Calculations on Bi$_3$GaSnZn (space group Imm2) (on the lattice of ZnGaSnSb3) with r²SCAN yield an incompressibility of 63 GPa.
Calculations on Al$_5$Fe$_6$Ga$_3$ (space group Pm) with PBEsol yield an atomic volume of 13.1 Å³ per atom.
With PBEsol, we obtain for Al$_2$Fe$_3$Ge (space group R$\bar{3}$m) (remark: not the ground state) an E$_{form}$ of -0.24 eV/atom.
With PBEsol, we obtain for Pt6Ag2Zn (space group Fmmm) (+1.2% biaxial strain in the (001) plane) an atomic volume of 15.2 Å³ per atom.
With PBEsol, we obtain for AsLa$_2$Sb (space group Imma) an atomic volume of 31.0 Å³ per atom.
With r²SCAN, we obtain for Br$_2$NaO$_4$P$_3$ (space group Amm2) a theoretical band-gap energy of 0.95 eV.
Calculations on CGeSi$_8$ (space group R3m) with PET-OMAD-S (machine-learned potential) (remark: without LO-TO splitting) yield a highest Γ-point phonon frequency of 731 1/cm.
With LDA, we obtain for F$_2$O$_6$P$_2$Si (space group P$\bar{3}$) (+0.75% biaxial strain in the (0001) plane) (remark: doubtful) a hole eff. mass (directional harmonic avg.) of 2.658 m_e.
With TM, we obtain for GeNi$_4$TiZn$_2$ (space group Immm) (remark: doubtful: it includes the strain energy of another functional's geometry) a total energy minus that of the P4/mmm configuration in which 100% of pairs are unlike of -3.078 meV per atom.
Calculations on GaSbSeTe$_2$ (space group R3m) (at 1 GPa) with rev-vdW-DF2 yield a density of electronic states g(E) within roughly 0.2 eV on either side of the Fermi level of 0.204 states/eV per atom.
With rev-vdW-DF2, we obtain for Nb$_2$S$_5$Se$_3$V$_2$ (space group Pm) (spins ferromagnetic) a total magnetic moment per atom of 0.14 μB per atom.
Calculations on B$_2$Si$_2$U$_3$ (space group I4/mmm) with MACE-MPA-0 (machine-learned potential) yield an incompressibility of 85 GPa.